Formula; Theory; Remark; ΔG_ads (harmonic approximation, 200 °C, 10 Pa) [eV]; ΔG_ads (harmonic approximation, 300 °C, 10 Pa) [eV]; ΔG_ads (harmonic approximation, 400 °C, 10 Pa) [eV]
adsorbed CH3NCH2 on θ-CuAl2(101) with mixed Al/Cu termination; r2SCAN+rVV10//rev-vdW-DF2; the same calculation in rev-vdW-DF2 missed its lab check on binding energies; -0.41; -0.13; 0.14
AlH3 on Al-terminated NiAl(100); optB88-vdW//rev-vdW-DF2; the same calculation in rev-vdW-DF2 missed its lab check on binding energies; -1.54; -1.28; -1.02
CH3CH2CH3/Rh(100); optB88-vdW//rev-vdW-DF2; the same calculation in rev-vdW-DF2 missed its lab check on binding energies; 0.54; 0.76; 0.97
ZrBr4 adsorbed on Al-terminated D023-ZrAl3(110); RPBE//rev-vdW-DF2; the same calculation in rev-vdW-DF2 missed its lab check on binding energies; 0.25; 0.53; 0.80